Calculated properties

3C-SiC, Ni-on-Si substitution (NiSi), 3C polytype, charge -1, spin 3/2, about Td symmetry, nucleus: Si with 4 C at 1.85 to 1.90 Å, 3.07 Å from the atom with the most spin, mean of 12 alike; PBEsol on HSE06 geometries; net spin within the atom's Voronoi cell: 0.022 electrons
HfSiO4 (space group I41/amd), Sn on Hf's site, charge -1, spin 1/2, about D2d symmetry, nucleus: Sn with 8 O at 2.20 to 2.40 Å, part of the defect and with the most spin; PBEsol on HSE06 geometries (remark: this charge is never the stable one); net spin within the atom's Voronoi cell: 0.404 electrons
α-Ge, substitutional Cr atom (CrGe), at the measured lattice, charge -1, spin 3/2, about C3v symmetry, nucleus: Cr with 4 Ge at 2.45 to 2.46 Å, part of the defect and with the most spin; r²SCAN on HSE06 geometries (remark: may be spin-contaminated; sensitive to the k-mesh); net spin within the atom's Voronoi cell: 3.502 electrons
β-Ga2O3 (space group C2/m), Fe on Ga's site next to S on O's site, charge 0, spin 5/2, on the O site with 3 Ga at a mean 1.91 Å and the Ga site with 6 O at a mean 2.00 Å, about C1 symmetry, nucleus: Fe with 5 O at 1.94 to 2.15 Å and 1 S at 2.31 Å, part of the defect and with the most spin; HSE; net spin within the atom's Voronoi cell: 4.247 electrons; spin-up minus spin-down s occupation in the atom's PAW sphere: 0.013 electrons; integrated p spin density inside the atomic PAW sphere: 0.020 electrons; atomic d spin population ρd (PAW sphere): 4.172 electrons
cubic GaAs, Sn-O pair (SnGa–OAs), charge +1, spin 1/2, about C3v symmetry, nucleus: As with 4 Ga at 2.44 to 2.46 Å, 4.81 Å from the atom with the most spin, mean of 3 alike; HSE (remark: this charge is never the stable one); net spin within the atom's Voronoi cell: 0.000 electrons
beta-Si3N4, Re-on-Si substitution (ReSi), charge 0, spin 1/2, about Cs symmetry, nucleus: Si with 4 N at 1.72 to 1.74 Å, 3.31 Å from the atom with the most spin, mean of 2 alike; r²SCAN on HSE06 geometries; net spin within the atom's Voronoi cell: 0.008 electrons
ordered Hf0.5Zr0.5O2 (space group Pc, #7), H-Ti pair (H_{i}–Ti_{Hf}), polar orthorhombic phase, Hf and Zr in alternate (001) planes, charge -3, spin 1, about C1 symmetry, nucleus: Zr with 7 O at 2.07 to 2.34 Å, 3.4 Å from the atom with the most spin; PBEsol on HSE06 geometries; net spin within the atom's Voronoi cell: 0.048 electrons
zinc-blende InP (space group F-43m, #216), In antisite on the P site (InP), charge -1, spin 1/2, about Cs symmetry, nucleus: In with 3 P at 2.54 to 2.56 Å and 1 In at 2.79 Å, 2.79 Å from the atom with the most spin; r²SCAN on HSE06 geometries; net spin within the atom's Voronoi cell: 0.218 electrons
diamond cubic Si (space group Fd-3m, #227), Mn-Au pair (Mn_{i}–Au_{Si}), charge -1, spin 5/2, about C3v symmetry, nucleus: Si with 4 Si at 2.32 to 2.36 Å, 4.82 Å from the atom with the most spin, mean of 3 alike; r²SCAN on HSE06 geometries (remark: sensitive to the k-mesh); net spin within the atom's Voronoi cell: 0.044 electrons
HfO2 (space group Pca21), La on Hf's site next to La on Hf's site, charge -1, spin 1/2, about C1 symmetry, nucleus: Hf with 7 O at 2.10 to 2.15 Å, 2.13 Å from the atom with the most spin; HSE (remark: this charge is never the stable one; the defect's images may have set the spin's place; the electron may be partly the host's own); net spin within the atom's Voronoi cell: -0.007 electrons; integrated p spin density inside the atomic PAW sphere: -0.001 electrons; atomic d spin population ρd (PAW sphere): -0.006 electrons
alpha-Al2O3 (space group R-3c), La on Al's site next to Y on Al's site, charge +1, spin 1/2, about C1 symmetry, nucleus: Y with 10 O at 2.02 to 3.06 Å, part of the defect, 2.51 Å from the atom with the most spin; PBEsol on HSE06 geometries; net spin within the atom's Voronoi cell: -0.004 electrons
rutile SnO2, Y-on-Sn substitution (YSn), charge +1, spin 1, about C2v symmetry, nucleus: Y with 6 O at 2.12 to 2.40 Å, part of the defect, 2.4 Å from the atom with the most spin; PBEsol on HSE06 geometries (remark: not a gapped ground state in this method); net spin within the atom's Voronoi cell: -0.010 electrons
anatase TiO2 (space group I4_1/amd, #141), N-F pair (NO–FO), charge +1, spin 1/2, about Cs symmetry, nucleus: F with 3 Ti at 2.05 to 2.26 Å, part of the defect, 2.54 Å from the atom with the most spin; HSE (remark: this charge is never the stable one); net spin within the atom's Voronoi cell: 0.002 electrons; integrated p spin density inside the atomic PAW sphere: 0.002 electrons
A-type La2O3, Co-on-La substitution (CoLa), charge +3, spin 5/2, about Cs symmetry, nucleus: La with 6 O at 2.33 to 2.63 Å, 3.56 Å from the atom with the most spin; HSE (remark: a lower, rearranged state exists); net spin within the atom's Voronoi cell: 0.001 electrons; integrated p spin density inside the atomic PAW sphere: 0.002 electrons; atomic d spin population ρd (PAW sphere): -0.001 electrons
C-type Y2O3, vacancy-F pair (VO–FO), charge 0, spin 1/2, about C1 symmetry, nucleus: Y with 6 O at 2.24 to 2.36 Å, 3.76 Å from the atom with the most spin; DD-PBE0 on HSE06 geometries; net spin within the atom's Voronoi cell: 0.097 electrons
Si2N2O (space group Cmc2_1, #36), Ni-on-Si substitution (NiSi), charge +1, spin 5/2, about C1 symmetry, nucleus: Si with 1 O at 1.61 Å and 3 N at 1.71 to 1.75 Å, 3.04 Å from the atom with the most spin, mean of 2 alike; HSE; net spin within the atom's Voronoi cell: 0.006 electrons; spin-up minus spin-down s occupation in the atom's PAW sphere: -0.003 electrons; integrated p spin density inside the atomic PAW sphere: -0.006 electrons; atomic d spin population ρd (PAW sphere): 0.006 electrons